CdAlAsS in R3m, using the CdGaAsS cell parameters by r²SCAN (remark: without LO-TO splitting) => maximum zone-center phonon frequency (no LO-TO splitting) 411 1/cm
Fe3Ni3SbAs2 in P-62m by GGA-PBEsol (remark: not the ground state; doubtful: the cell and its end members may not have kept one structure) => mixing energy relative to FeNiAs and FeNiSb in the P-62m structure 35.13 meV per atom